When Pb5Sn3SeTe7 (R3m, No. 160) is calculated with DFT-PBEsol, the formation energy is -0.36 eV/atom.
We ran DFT-r2SCAN on Ta3Nb4C2N5 (P3m1, No. 156) and found that its formation energy is -1.06 eV/atom.
When In3Ga4P2As5 (Cm, No. 8) is calculated with DFT-r2SCAN, the formation energy is -0.42 eV/atom.
We ran PET-OMat-S (machine-learned potential) on Mg4SnTe4Se (Cm) and found that its formation energy is -0.77 eV/atom.
We ran DFT (LDA) on TiTa2W8 (C2/m, No. 12) (remark: doubtful: it includes the strain energy of another functional's geometry) and found that its formation energy is -0.07 eV/atom.
When MgBeSe2 (I-42d, No. 122) is calculated with DFT-r2SCAN, the formation energy is -1.16 eV/atom.
When RhPt2Zn3 (P4/mmm, No. 123) is calculated with r²SCAN+SOC, the formation energy is -0.54 eV/atom.
When Ni12AlAgCu2 (P-1, No. 2) is calculated with DFT-r2SCAN, the formation energy is 0.00 eV/atom.
We ran DFT-PBEsol on V3Ru4Zn (R-3m, No. 166) and found that its formation energy is -0.30 eV/atom.
We ran DFT-r2SCAN on CdMg4ZnTe6 (Cm, No. 8) and found that its formation energy is -0.88 eV/atom.
When BaPt2Zn2 (I4/mmm) is calculated with DFT-PBEsol, the formation energy is -0.59 eV/atom.
When Y2ScHf3Ir6 (Immm, No. 71) is calculated with MACE-MPA-0 (machine-learned potential) (remark: doubtful: it relaxed to a cell whose proportions differ from the given one's by over 8%), the formation energy is -0.86 eV/atom.